Calculations on ordered Ge0.125Si0.875C in P3m1, trigonal with GFN1-xTB (tight binding) (remark: without LO-TO splitting) yield a maximum zone-center phonon frequency (no LO-TO splitting) of 782 cm⁻¹.
With optB88-vdW, we obtain for CsRbSnBr6 in F-43m, cubic (in the CsRbSnI6 lattice) a bulk modulus B of 3 GPa.
With GGA-PBEsol, we obtain for Al3InP4 in P-43m (+0.5% biaxial strain in the (001) plane) a calculated min. direct gap of 1.585 eV.
Calculations on Ca4Ag2PbBi in R-3m with PET-OMAD-S (machine-learned potential) yield a lowest optical-branch frequency at the BZ center (negative for an imaginary mode) of 43.82 cm⁻¹.